Simulation summary

gas-phase dissociative electron attachment e⁻ + MoCl5(SMe) → MoCl5⁻ + SMe | r²SCAN-D4//ωB97X-D3(BJ) (remark: not checked against measurements) | thermochemical threshold energy at 0 K -3.05 eV
hydroxylated (111) surface of MgO with a bridging OH coverage of 13.1 nm⁻², surface Mg atom (bonded to 6 O; 1.1 Å below the surface's top heavy atom; one of 12 alike) | r²SCAN ΔSCF on r²SCAN+rVV10 geometries (remark: its calibration, in a metal, may not carry over) | core-level Mg 2p3/2 binding energy (from the vacuum level, calibrated to one measured line) 51.65 eV
HfI2⁻ + I dissociation channel of electron attachment to an isolated HfI3 molecule | B2GP-PLYP-D3(BJ)//ωB97X-D3(BJ) (remark: not checked against measurements; includes a large, rough spin-orbit shift) | thermochemical threshold energy at 0 K 2.30 eV
B3-type AlN with cation-site occupancies of 8.33% Ca and 4.17% V, 0 GPa, Al42Ca4V2N48 quasirandom supercell, single configuration | LDA (remark: not checked against measurements) | energy relative to the wurtzite phase 99.0 meV per formula unit
AlMe2(OiPr) adsorbed on α-cristobalite SiO2(101) with 4.9 single silanols per nm², intact molecule, surface coverage 0.61 nm^-2 | r²SCAN+rVV10 | shortest bond from adsorbate Al to surface O 1.97 Å | shortest hydrogen bond (O-H···O, from the surface's H to the acceptor) 1.63 Å | largest change in Al-O bond length on adsorption 0.095 Å | largest change in C-O bond length on adsorption 0.033 Å | largest change in Al-C bond length on adsorption 0.015 Å
clean m-HfO2(-111), C atom (bonded to 2 H, C and S) of intact adsorbed EtSH, coverage 0.76 × 10¹⁴ cm⁻² | PBEsol ΔSCF on r²SCAN+rVV10 geometries (remark: its lab check passed, but had no case like this; at best metastable, as a reacted form is lower) | core-level C 1s binding energy (from the vacuum level of the adsorbate-free surface, calibrated to one measured line) 290.90 eV
the gas-phase dissociation C3F3⁺ → CF2C + CF⁺, parent molecule: trifluoropropargyl radical | ωB97M-V//ωB97X-D3(BJ) (remark: not checked against measurements) | dissociation energy at 0 K 6.27 eV
CHCN* → CH* + CN* on Mo(110) | optB88-vdW//rev-vdW-DF2 (remark: the same calculation in rev-vdW-DF2 missed its lab check) | activation barrier from the adsorbed reactant 0.43 eV
gaseous Fe(CO)3(CNMe), name: tricarbonyl(methyl isocyanide)iron | r²SCAN-D4//ωB97X-D3(BJ) (remark: a ground state's spin is unsure) | electronic energy of the singlet relative to the triplet 0.21 eV
the reaction N2* → 2 N* on Al/Ni-terminated NiAl(110) | rev-vdW-DF2 (remark: not checked against measurements) | reaction energy (each species adsorbed separately) -0.67 eV
Σ13 [001](320) symmetric tilt boundary in CsCl-type IrAl | RPBE (remark: not checked against measurements) | work of separation 2.46 J/m²
CeO2 (Fm-3m, cubic), CaF2-type, under pure shear stress on (111) along [11-2] | r²SCAN | true shear stress (at 1.4% shear strain) 1.23 GPa | true shear stress (at 3.5% shear strain) 3.03 GPa | true shear stress (at 7% shear strain) 5.85 GPa | true shear stress (at 10.5% shear strain) 8.41 GPa | true shear stress (at 14% shear strain) 10.7 GPa | true shear stress (at 17.5% shear strain) 12.6 GPa
gas-phase abstraction Ni(acac)2 + H → Ni(CH3C(O)CHC(CH2)O)(acac) + H2, acac: acetylacetonate | ωB97X-D3(BJ) (remark: a ground state's spin is unsure) | Hirshfeld charge on the Ni in the first product 0.42 e
loss of one H atom from adsorbed CH3C to the Al/Sc-terminated Al3Sc(111) surface, leaving CH2C* and H* | r²SCAN+rVV10//rev-vdW-DF2 (remark: not checked against measurements) | reaction energy (each species adsorbed separately) -0.12 eV
Si (Fd-3m, cubic), Ta interstitial at the 90° Shockley partial dislocation, Burgers vector 1/6⟨112⟩, line along ⟨110⟩, glide plane (111), core structure: glide set, with the double-period reconstruction, one defect per 15.4 Å of line | r²SCAN | distance from Ta to its nearest atom (at the core, charge 0) 2.51 Å | Löwdin charge of Ta (at the core, charge 0) 0.16 e | Hirshfeld moment of Ta (at the core, charge 0) 0.37 μB | distance of its best site from the core's centre (charge 0) 1.8 Å | excess Voronoi volume of its best site in the clean core (charge 0) 3.1 %
IrSi (Pnma), C migration by the interstitial mechanism | RPBE on rescaled r²SCAN geometries (remark: not checked against measurements) | migration barrier for diffusion in three dimensions (without zero-point energy) 1.47 eV | migration barrier for diffusion in three dimensions (with zero-point energy from r2SCAN) 1.44 eV